Within hybrid DFT (HSE06), a native zirconium interstitial in baddeleyite (zirconia) (charge +3, spin 1/2, about C1 symmetry, nucleus: Zr with 7 O at 2.01 to 2.26 Å, 2.96 Å from the atom with the most spin) (remark: hardly checked against measurements for such a metal; much of the isotropic part may be the PAW potential's error; the isotropic part is numerically unsure by about 3 MHz; the orbital term is left out, and may be large; the isotropic part lacks core polarization) is found to have a ⁹¹Zr hyperfine interaction tensor eigenvalue closest to zero of 2.50 MHz, a zirconium-91 principal hyperfine coupling (intermediate in magnitude) of 5.48 MHz and a zirconium-91 principal hyperfine coupling (largest in magnitude) of 6.56 MHz.

Within hybrid DFT (HSE06), La on Zr's site in HfZrO4 (space group Pc) (polar orthorhombic phase, Hf and Zr in alternate (001) planes, charge 0, spin 1/2, about C1 symmetry, nucleus: Zr with 7 O at 2.02 to 2.28 Å, 2.12 Å from the atom with the most spin) (remark: a lower, rearranged state exists; the isotropic part is numerically unsure by about 3 MHz; the isotropic part lacks core polarization) is found to have a ⁹¹Zr hyperfine interaction tensor eigenvalue closest to zero of 14.1 MHz, a zirconium-91 principal hyperfine coupling (intermediate in magnitude) of 16.0 MHz and a zirconium-91 principal hyperfine coupling (largest in magnitude) of 17.1 MHz.